Calculated properties

a-In-Ga-O (cation ratio In:Ga = 1:1), In atom (neighbours O at 2.08, 2.14, 2.26, 2.33 and 2.41 Å; H at 1.78 Å; nearest metal Ga at 2.92 Å; 1.78 Å from the defect) at interstitial H (charge -1; as H on metal; nearest metals In at 1.8 Å, Ga at 2.1 Å, In at 2.3 Å, Ga at 3.3 Å and In at 3.4 Å) by HSE06 ΔSCF on r²SCAN geometries (remark: not checked against measurements; a learned potential made the glass; usually not the lowest form at this charge; without the cell's charged background, about 0.2 eV higher per unit of positive charge) → core-level In 3d binding-energy shift (relative to its element's mean in the defect-free film) -0.51 eV